HfTi₂N₃ (#71) | r2SCAN | resistivity times mean free path along worst axis: 9.67 ×10⁻¹⁶ Ω m²
K₃PbCe₃S₈ (#166) | r2SCAN+rVV10 | formation energy: -1.78 eV per atom
VCo₃Zn₂ (#65) | r2SCAN | nearest neighbours (V–Co): 2.41 Å | nearest neighbours (Co–Zn): 2.47 Å
LiZn₄P₃ (#166) | r2SCAN | mean Bader basin volume (Li): 3.9 Å³ | mean Bader basin volume (Zn): 14.3 Å³ | mean Bader basin volume (P): 26.0 Å³
MgCu₃ (#194) | r2SCAN | interband ε2 (0.5 eV): 35 | interband ε2 (0.75 eV): 24 | interband ε2 (1 eV): 39 | interband ε2 (1.25 eV): 26 | interband ε2 (1.5 eV): 11 | interband ε2 (2 eV): 6.0
TlBSe3 (Cc) | r2SCAN | bulk over shear modulus: 2.16 | longitudinal sound speed: 2.41 km/s | transverse sound speed: 1.29 km/s | mean sound speed: 1.44 km/s | Debye temperature: 146 K | minimum lattice thermal conductivity: 0.32 W/(m K)
LaY3Au4 (R-3m) | r2SCAN | electrons per atom (filled shells, La 5d): 2.4 | band centre from the Fermi level (filled shells, La 5d): -2.32 eV | electrons per atom (filled shells, La 4f): 0.2 | band centre from the Fermi level (filled shells, La 4f): -2.19 eV | electrons per atom (filled shells, Y 4d): 2.1 | band centre from the Fermi level (filled shells, Y 4d): -2.61 eV
YZnInS3 (Cmcm) | r2SCAN | distance to the next valence band: 0.83 eV
LiPbVO₄ (#11) | r2SCAN with spin–orbit coupling | r2SCAN gap with the coupling: 3.40 eV
NaLiY₂S₄ (#74) | r2SCAN | electron effective mass: 0.52 electron masses
orthorhombic YF3 (Pnma) | r2SCAN | mean Bader basin volume (Y): 11.5 Å³ | mean Bader basin volume (F): 12.1 Å³
Fe₂IrCu (#65) | HSE06 | computed band gap: 0.00 eV
Ba₂SrY₂Cu₂PtO₁₀ (#12) | r2SCAN | gap slope with pressure: 2.5 meV/GPa | computed gap slope with log volume: -0.28 eV | computed least direct gap slope with log volume: 0.00 eV | log moment slope with log volume: 0.05 | hydrostatic bulk modulus: 111 GPa
K₈O₄Br (#12) | r2SCAN+rVV10 | nearest neighbours (K–O): 2.52 Å | nearest neighbours (K–Br): 3.36 Å
Mg₃AsN (#127) | r2SCAN | shear modulus: 78.1 GPa | Young's modulus: 184 GPa | Poisson ratio: 0.17 | density: 3.61 g/cm³ | hydrostatic bulk modulus: 94.0 GPa | universal anisotropy index: 0.08
CaF (#129) | r2SCAN+rVV10 | reflectance (450 nm): 24 % | reflectance (550 nm): 54 % | reflectance (633 nm): 62 % | reflectance (650 nm): 63 %